Task: estimate the PBEsol result for orthorhombic Ni6CuNb (No. 65) (at 8 GPa).
Answer: lowest optical-branch frequency at the BZ center (negative for an imaginary mode) 100.8 cm⁻¹

Task: estimate the r²SCAN result for trigonal V2TaSiC4 (No. 156) (-2% equibiaxial strain in (10-10)).
Answer: lowest optical-branch frequency at the BZ center (negative for an imaginary mode) 77.49 cm⁻¹

Task: estimate the PBEsol result for post-perovskite MgSiO3 (ε_[010] = -2%, uniaxial).
Answer: lowest optical-branch frequency at the BZ center (negative for an imaginary mode) 222.9 cm⁻¹, κl,avg (300 K) 18.45 W/m·K and mean κ_lat of the monoisotopic crystal at room temperature 18.82 W/m·K
When unstrained MgSiO3 (enstatite, Pbca) is measured, the thermal conductivity is 4.5 W/(m K) (298 K, average of literature measurements, mostly 20-35 C).

Task: estimate the PET-OMAD-S (machine-learned potential) result for tetragonal SnZn2SiAs4 (No. 121).
Answer: lowest optical-branch frequency at the BZ center (negative for an imaginary mode) 66.19 cm⁻¹